Simulation summary

crystal & symmetry & system & method & work function [eV] \\
\hline
Ti2In & Cmcm & (001) surface, 12.0 Å film & DFT-PBEsol & 4.46 \\
Ta-Au compound TaAu5 & P-62m & (10-10) surface plane, 8.5 Å film & DFT-HSE06 & 5.30 \\
La-Sc-Ti-Ir compound LaScTiIr2 & I-4m2 & (100) surface plane, 6.4 Å film & vdW-DF & 2.94 \\
Ir-Rh-Pt compound IrRh2Pt & R-3m & (10-10) surface plane, 7.8 Å film & DFT-PBEsol & 5.29 \\